Simulation summary

DFT (r2SCAN) gives an O atom (bonded to 2 Ga and 1 Zn; 3.22 Å from the defect) at interstitial H (charge -1; as H on metal; nearest metals In at 1.8 Å, In at 2.3 Å, Ga at 3.2 Å, Zn at 3.5 Å and Ga at 3.5 Å) in low-density non-crystalline InGaZnO4 (mass density 5.53 g/cm³) (remark: such values missed their lab check; a learned potential made the glass; usually not the lowest form at this charge) an electric quadrupole coupling constant C_Q of the O-17 nucleus of 5.19 MHz and an EFG tensor asymmetry of 0.47.